Simulation summary

gas-phase dissociative electron attachment e⁻ + YCl2(OtBu) → YCl2⁻ + OtBu by CCSD(T)//ωB97X-D3(BJ) (remark: not checked against measurements) => 0 K thermochemical limit for the reaction 3.67 eV
gaseous SiMe2, name: dimethylsilicon by G0W0@ωB97X-D3(BJ)//ωB97X-D3(BJ) => binding energy of occupied level 1 counted down from the HOMO, degenerate levels counted once 8.3 eV, binding energy of occupied level 2 counted down from the HOMO, degenerate levels counted once 11.0 eV, binding energy of occupied level 3 counted down from the HOMO, degenerate levels counted once 13.9 eV, binding energy of occupied level 4 counted down from the HOMO, degenerate levels counted once 14.6 eV, binding energy of occupied level 5 counted down from the HOMO, degenerate levels counted once 15.4 eV
bare TiO2(110) in the rutile structure, ordered monolayer of the carboxylic acid C12H25NO2 (R-COOH → RCOO* + H*, R = 11-aminoundecyl, H* on a surface anion), 3.49 molecules per nm², 2 per cell by BEEF-vdW on rev-vdW-DF2 geometries (remark: not checked against measurements; sensitive to the slab's thickness; protons moved, so the layer isn't quite the equation's product) => ΔE_rxn per molecule (vs uncoated surface + gas, negative if favourable) -1.98 eV
W(110) (clean surface), C atom (bonded to H and 2 C, and to W of the surface; C-C 1.50 to 1.52 Å, C-surface W 2.24 Å; one of 2 alike) of intact adsorbed RuCp2, coverage 0.88 per nm² by r²SCAN on r²SCAN+rVV10 geometries (remark: partly dissociated, with a bond stretched by over 18%) => ground-state partial charge on C from Bader analysis -0.29 e, Bader charge of C with the core hole (hole charge included) -1.15 e, Bader electrons gained by the adsorbate upon core-hole creation (overestimates the charge transfer) 0.89, range of initial-state C 1s core-level shifts among like atoms (max − min) 0.05 eV
Ni3Al [Pm-3m], nitrogen diffusing interstitially by RPBE on rescaled r²SCAN geometries (remark: not checked against measurements; run without spin, though r2SCAN would give the crystal moments) => E_m (3D diffusion, without ZPE) 2.08 eV, ZPE-corrected 3D migration barrier (ZPE from r2SCAN) 2.05 eV
SiO2 on Si0.75Ge0.25(110) coherently strained to Si, Si dangling bond (backed by three Si, a centre of the Pb family) near the interface, 0.7 Å into the Si0.75Ge0.25 from interface 2, total charge 0, reaction: Si• + H2O → Si-OH + H by HISS + transition-state theory with a kT/h prefactor (remark: one path at one site in one model; the bonds that change differ from those named; the released atom ends up bonded, not free; the products have a lower arrangement; not checked against measurements) => log10 of the reverse-reaction rate per second with zero-point vibrational energy correction, 125 °C 5.3, log10 of the reverse-reaction rate per second with zero-point vibrational energy correction, 400 °C 8.7
ordered Mg0.125Zn0.875Se [F-43m], substitutional bismuth on the selenium site, an ordered alloy, on the 16e site with 4 Zn neighbours at a mean 2.47 Å, with the pure elements as reservoirs by r²SCAN with HSE06 band edges (remark: not checked against measurements) => defect formation enthalpy with the Fermi energy at midgap 3.24 eV, ground-state defect charge for E_F − E_V = E_g/2 0.00 e
As-terminated In0.5Ga0.5As(001) capped with Al2O3, O vacancy with added F (charge +1; 0.9 Å into the amorphous Al2O3 from the interface; nearest its centre are F at 0.0 Å, Al at 1.8 Å and Al at 1.9 Å) in a stack by PBEsol on HSE06 geometries (remark: atoms' shifts narrowly missed their lab check; one small model of the interface; the alloy is an ordered stand-in) => initial-state As 3d binding energy shift due to the defect, for a single atom 3.6 Å from the defect centre 0.21 eV, initial-state As 3d binding energy shift due to the defect, for a single atom 3.7 Å from the defect centre 0.25 eV, initial-state Al 2p binding energy shift due to the defect, for a single atom 3.8 Å from the defect centre 0.21 eV
S-for-anion substituted Pca21 HfO2, 6.25% of the anion sites, stress-free, Hf32O60S4 cell, single domain, axis 1 the long one and 3 along the polarization as counted from fluorite by r²SCAN+rVV10 (remark: not checked against measurements) => piezoelectric tensor element e33 -1.78 C/m2, piezoelectric tensor element e31 -1.21 C/m2, piezoelectric tensor element e32 -1.81 C/m2, piezoelectric tensor element e15 -0.28 C/m2, piezoelectric tensor element e24 0.48 C/m2
Ge(100)-2×1 with the dangling bond of every dimer atom saturated by one H, etch step (*Ge)GeF3 + HF(g) + NH3(g) → *GeH + GeF4(g) + NH3(g) (HF breaking the last Ge-Ge back bond, with NH3 as the proton's relay; once the site has reacted with 2 HF), 1.28 nm² cell by r²SCAN+rVV10 (remark: not checked against measurements) => ΔE_ads of the co-adsorbed reactant pair (negative if favorable) -1.26 eV
N vacancy close to the GaN(0001)/HfO2 interface, 1.5 Å into the GaN from interface 1, the Ga face, (0001), of GaN against HfO2, at a site bonded to 4 Ga, Fermi level at the VBM of GaN, against N2 molecules by HISS (remark: one site in one model; the defect moves or rebonds away from this site; includes a wider rearrangement of the stack; not checked against measurements) => formation energy (q = +2) -2.76 eV, formation energy (q = +1) -0.93 eV
HfO2 [Pca21], substitutional indium on the hafnium site, net spin 1 μB at charge -2 and 0 μB at charge -3 by DD-r²SCAN + one-dimensional multiphonon theory with HSE06 coupling (remark: one charge is never the lowest (negative U); the same atoms are lower as another defect; such values missed their lab check badly, and real capture can be far faster) => direct multiphonon-emission cross section for conduction-band electron capture at 300 K, q = -2 1.7e-18 cm²
V2AlC [P63/mmc], zinc diffusing interstitially by r2SCAN => m_Zn at the TS 0 Bohr magnetons, relaxation volume at the saddle point 14.5 Å3, d_min(Zn-Al) at the TS 2.17 Å, d_min(Zn-V) at the TS 2.46 Å
hydroxyl-covered α-Al2O3(1-102) bearing 4.1 bridging and 4.1 terminal OH per nm², surface Al atom (bonded to 5 O, and to N of the adsorbate; 1.6 Å below the adsorbate-free surface's top heavy atom) beside intact adsorbed pyridine, coverage 0.82 per nm² by PBEsol ΔSCF on r²SCAN+rVV10 geometries (remark: its calibration, in a metal, may not carry over) => binding energy E_b of the aluminum 2p3/2 level with respect to the vacuum level of the surface without adsorbates (calibrated to one measured line) 78.78 eV
Si44O66 model of amorphous SiOₓ with x = 1.5, reaction Si-O + NH3 → Si-NH2 + H-O of one molecule with one Si-O bond, at one 1.63 Å bond picked as typical, with the attacked Si bonded to 4 O, and the leaving O to 2 Si at an angle of 156° to the bond by PBE0-D3(BJ) on r²SCAN+rVV10 geometries (remark: the glass is a bond-switching model) => theoretical Γ-point band gap of the cell before the molecule is introduced 4.58 eV, theoretical supercell band gap at Γ with the unreacted molecule nearby 4.64 eV, theoretical band gap E_g at Γ for the transition structure 4.53 eV, theoretical supercell band gap at Γ in the product state 4.47 eV
amorphous Ga-Zn-O with Ga:Zn = 2:1, O vacancy holding one H (charge 0; as H on metal; the missing O was bonded to 3 Ga; nearest metals Ga at 1.7 Å, Ga at 2.0 Å, Ga at 2.0 Å, Zn at 3.5 Å and Ga at 3.5 Å) by HSE06 on r²SCAN geometries (remark: not checked against measurements; a learned potential made the glass; this form is never the stable one in HSE06) => root-mean-square width of the entire electron spin resonance spectrum arising from indium, gallium and hydrogen hyperfine interactions 93.6 mT, RMS field spread σ_B of the whole In, Ga and H EPR hyperfine pattern about its center of gravity (largest single-nucleus contribution excluded) 32.1 mT, effective fraction of the ~170-atom cell over which the spin is delocalised (participation ratio) 0.041